When the reaction F* + MoO2Cl2 → MoO2FCl2* (bound by one of its O in the place of that F) on TiN(111) surface with 1 ML of F at the lattice positions of the next N layer (0.93 nm² surface unit cell) is calculated with RPBE//r2SCAN+rVV10 (remark: r2SCAN+rVV10 missed its lab check on barriers; a higher saddle may lie on the way; the saddle may be that of another motion), the apparent activation energy relative to the separated reactants is 1.16 eV.

When the reaction Ru(dmpd)* + H2 → RuH* + Hdmpd on amorphous HfO2 with 6.7 OH per nm², carrying the product of O-H* + Ru(dmpd)2 → O-Ru(dmpd)* + Hdmpd (1.19 nm² cell) is calculated with r2SCAN+rVV10 (remark: not checked against measurements; one patch of a glass that a learned potential made; the precursor's own reaction is doubtful; the reference surface relaxed to a lower form), the apparent activation energy relative to the separated reactants is -0.03 eV and the energy of the adsorbed products relative to the separated reactants is -0.22 eV.

We ran optB88-vdW//r2SCAN+rVV10 on the reaction Mo(cht)(CO)3 → Mo(cht)(CO)2* + CO (Mo(cht)(CO)3 = tricarbonyl(cycloheptatriene)molybdenum) on wurtzite CoO(0001) with 5.7 bridging OH per nm² (a model of cobalt's native oxide) (1.40 nm² cell) (remark: r2SCAN+rVV10 missed its lab check on barriers; an approximate top, which may be no true saddle; the saddle may be that of another motion; this method nearly closes the oxide's gap) and found that its apparent activation energy relative to the separated reactants is -0.67 eV.

We ran rev-vdW-DF2//r2SCAN+rVV10 on the reaction SiH2(NEt2)2 → SiH(NEt2)2* + H* (SiH2(NEt2)2 = bis(diethylamino)silane) at a full inhibitor layer of butanethiol (bound by BuSH → C4H9S* + ½ H2; 6.1 per nm²) on pristine Cu(111) (1.48 nm² surface unit cell) (remark: not checked against measurements; a surface atom is drawn up, over an unknown barrier; from a constrained structure, not a true saddle; its electronic state is in doubt) and found that its apparent activation energy relative to the separated reactants is 3.16 eV, its transition-state energy relative to the adsorbed state is 3.59 eV and its shift of the transition-state energy by the inhibitor, inhibited less uninhibited surface, each at its best site is 4.26 eV.

We ran ωB97M-V//r2SCAN+rVV10 on the reaction O-H* + TiBr4 → O-TiBr3* + HBr at a full inhibitor layer of (dimethylamino)trimethylsilane (bound by SiMe3(NMe2) + H* → SiC3H9* + C2H7N; 2.8 per nm²), less one molecule per cell, on a-SiO<sub>2</sub> slab with 4.1 surface OH per nm² (1.45 nm² surface unit cell) (remark: not checked against measurements; one patch of a glass that a learned potential made; the slab has a lower form) and found that its apparent activation energy relative to the separated reactants is 0.32 eV, its transition-state energy relative to the adsorbed state is 0.91 eV, its shift of the transition-state energy by the inhibitor, inhibited less uninhibited surface, each at its best site is 0.49 eV, its energy of the adsorbed products relative to the separated reactants is -0.24 eV and its reaction energy from the separated reactants to the separated products is 0.05 eV.

When the reaction [C8H18O3P]* + MoO2Cl2 → Cl* + [C8H18O3P]MoO2Cl* at a full inhibitor layer of octylphosphonic acid (bound by OctPO3H2 → PC8H18O3* + ½ H2; 5.9 per nm²) on bare Mo(110) (1.54 nm² cell) is calculated with optB88-vdW//r2SCAN+rVV10 (remark: not checked against measurements; a structure isn't fully relaxed; from a constrained structure, not a true saddle; its electronic state is in doubt), the apparent activation energy relative to the separated reactants is 4.35 eV and the transition-state energy relative to the adsorbed state is 5.00 eV.

We ran HSE06-D3(BJ)//r2SCAN+rVV10 on the reaction Si-H* + MoF6 → Si-MoF5* + HF on 4H-SiC(0001) slab with every top-layer silicon atom terminated by one hydrogen atom (0.98 nm² surface unit cell) (remark: r2SCAN+rVV10 missed its lab check on barriers; its electronic state is in doubt; on the hexagonally stacked one of this polytype's two terraces) and found that its apparent activation energy relative to the separated reactants is 1.89 eV.

When the reaction O-H* + MoCl5 → O-MoCl4* + HCl at a full inhibitor layer of octylphosphonic acid (bound by OctPO3H2 → OctPO3H2*; 4.5 per nm²), less one molecule per cell, on amorphous Al2O3 with 7.2 OH per nm² (1.11 nm² cell) is calculated with rev-vdW-DF2//r2SCAN+rVV10 (remark: not checked against measurements; from a constrained structure, not a true saddle; one patch of a glass that a learned potential made; the reference layer relaxed to a lower form; the slab has a lower form; the true top may be higher), the apparent activation energy relative to the separated reactants is 0.52 eV, the transition-state energy relative to the adsorbed state is 1.43 eV and the shift of the transition-state energy by the inhibitor, inhibited less uninhibited surface, each at its best site is 1.53 eV.